Simulation summary

Task: estimate the r2SCAN on HSE06 geometries result for the zirconium-oxygen pair (Zr_La–Oᵢ) in hexagonal lanthanum sesquioxide (charge 0, spin 1/2, about Cs symmetry, nucleus: La with 7 O at 2.37 to 2.72 Å, 2.42 Å from the atom with the most spin) (remark: this charge is never the stable one; the isotropic part lacks core polarization).
Answer: ¹³⁹La isotropic hyperfine coupling constant 73.3 MHz and axial component T of the ¹³⁹La A-tensor (A∥ = a_iso + 2T) 22.3 MHz